When a L12 VPt3(311) slab (film thickness 4.7 Å) is calculated with hybrid DFT (HSE06), the calculated electronic band gap is 0.00 eV.

We ran SOGGA on V5RhPt4 (space group P4/mmm) and found that its calculated electronic band gap is 0.00 eV.

We ran DFT (r2SCAN) on a Co2Cu5(100) slab (space group C2/m) (film thickness 12.3 Å) and found that its calculated electronic band gap is 0.00 eV.

When the (110) surface of Ti3IrRh2 (space group P4/mmm) (8.2 Å film) is calculated with hybrid DFT (HSE06), the calculated electronic band gap is 0.00 eV.

We ran HISS on a Cd2ZnSSe2(110) slab (space group Cmc2_1) (film thickness 18.6 Å) and found that its calculated electronic band gap is 2.07 eV.

When a film with its surfaces parallel to the (001) planes of YIr4Ga6 (ca. 9 Å thick, in the ordered crystal's own setting) is calculated with hybrid DFT (HSE06), the calculated electronic band gap is 0.00 eV.

When trigonal Na3InCl6 is calculated with GW (G0W0 from PBE), the calculated electronic band gap is 6.59 eV.

We ran SOGGA on Heusler MnRh2Si and found that its calculated electronic band gap is 0.00 eV.

We ran DFT (r2SCAN) on FeIr2 (space group P-3m1) and found that its calculated electronic band gap is 0.00 eV.

When a RbLi2F3(100) slab (space group I4/mmm) (film thickness 7.7 Å) is calculated with hybrid DFT (HSE06), the calculated electronic band gap is 7.49 eV.

When an Ir8Cu(110) slab (space group I4/mmm) (film thickness 11.4 Å) is calculated with BLYP, the calculated electronic band gap is 0.00 eV.

When LaYNi4Sn2 (space group P-6m2) is calculated with hybrid DFT (HSE06), the calculated electronic band gap is 0.00 eV.

We ran hybrid DFT (HSE06) on a Ni2PtF8(110) slab (space group C2/m) (film thickness 10.8 Å) (remark: not the ground state) and found that its calculated electronic band gap is 4.18 eV.

When the (100) surface of CdHg2Zn2Te5 (space group C2) (20.0 Å film) is calculated with hybrid DFT (HSE06), the calculated electronic band gap is 1.50 eV.

We ran r2SCAN+SOC on a NbIr4Al5(110) slab (space group P4/mmm) (film thickness 4.2 Å) and found that its calculated electronic band gap is 0.00 eV.

When Al2O3 (space group P63/mmc) is calculated with sX-LDA, the calculated electronic band gap is 6.00 eV. In experiments on Al2O3 (α, R-3c), the band gap is 8.8 eV (direct).